Calculated properties

We ran rev-vdW-DF2 on MoSe4Ti (P2/m) and found that its density of states within about 0.2 eV of the Fermi level is 0.625 states/eV per atom.